First-principles data

marcasite lithium superoxide (space group Pnnm) / DFT (r2SCAN) / modulus of the oxygen nuclear quadrupole coupling e²Qq/h 15.5 MHz / highest nuclear quadrupole resonance frequency of oxygen 4.21 MHz
Zr₂Mn₃Al (space group P6₃/mmc) / DFT (r2SCAN) / modulus of the manganese nuclear quadrupole coupling e²Qq/h 22.1 MHz / highest nuclear quadrupole resonance frequency of manganese 6.42 MHz / main component Vzz of the EFG tensor at Al -0.81 ×10²¹ V/m² / electric field gradient asymmetry η at the aluminum nucleus 0.11 / modulus of the aluminum nuclear quadrupole coupling e²Qq/h 2.88 MHz / highest nuclear quadrupole resonance frequency of aluminum 0.863 MHz
Ca₂Ni₃ZnGe₄ (space group P4̄m2) / DFT (r2SCAN) / modulus of the zinc nuclear quadrupole coupling e²Qq/h 0.648 MHz / highest nuclear quadrupole resonance frequency of zinc 0.194 MHz
La₂(C₄O₄)(SO₄)₂·4H₂O (space group P2₁/c) / r2SCAN+rVV10 / modulus of the sulfur nuclear quadrupole coupling e²Qq/h 2.45 MHz / highest nuclear quadrupole resonance frequency of sulfur 1.23 MHz
TaNi₂Cu (space group Pmmn) / DFT (r2SCAN) / modulus of the nickel nuclear quadrupole coupling e²Qq/h 9.53 MHz / highest nuclear quadrupole resonance frequency of nickel 5.42 MHz / main component Vzz of the EFG tensor at Cu 2.80 ×10²¹ V/m² / electric field gradient asymmetry η at the copper nucleus 0.11 / modulus of the copper nuclear quadrupole coupling e²Qq/h 14.9 MHz / highest nuclear quadrupole resonance frequency of copper 7.47 MHz
Zr₈Co₂Zn (space group C2/m) / DFT (r2SCAN) / modulus of the zinc nuclear quadrupole coupling e²Qq/h 4.13 MHz / highest nuclear quadrupole resonance frequency of zinc 1.22 MHz
AcScZn₂Al₂ (space group P3̄m1) / DFT (r2SCAN) / modulus of the aluminum nuclear quadrupole coupling e²Qq/h 5.91 MHz / highest nuclear quadrupole resonance frequency of aluminum 1.77 MHz
Hf₃PtAl₃Si₂ (space group P6̄2m) / DFT (r2SCAN) / modulus of the aluminum nuclear quadrupole coupling e²Qq/h 5.12 MHz / highest nuclear quadrupole resonance frequency of aluminum 1.52 MHz / main component Vzz of the EFG tensor at Si -2.02 ×10²¹ V/m² / electric field gradient asymmetry η at the silicon nucleus 0.00